| crystal | theory | remark | result |
|---|---|---|---|
| Rh(111) contact to WSi2N4 monolayer | r2SCAN+rVV10 | - | rigid work of separation 0.541 J m⁻²; vertical separation d_z at the interface 3.067 Å; WF of the contact 5.274 eV; vacuum level (VL) shift due to the added sheet -1.040 eV |
| P4/nmm WO3(001) covered by Fm-3m Co(100) | r2SCAN+rVV10 with HSE06 band edges | this method failed a lab check: a barrier's change between two metals on one substrate | electron Schottky barrier -0.85 eV; hole Schottky barrier 2.52 eV |
| AgMg(110) on top of Ta2Si(112) (CuAl2 structure) | r2SCAN+rVV10 | - | separation work 2.38 J m⁻²; interfacial work of adhesion (bounded above by 2γ of the metal) 2.18 J m⁻²; contact angle 0 °; film–substrate separation 2.12 Å |
| P-4m2 Ga2AsP(001) [zincblende (100)] covered by P4/nmm PaAs2(001) | r2SCAN+rVV10 with HSE06 band edges | this method failed a lab check: a barrier's change between two metals on one substrate | electron Schottky barrier 1.49 eV; hole Schottky barrier 0.27 eV |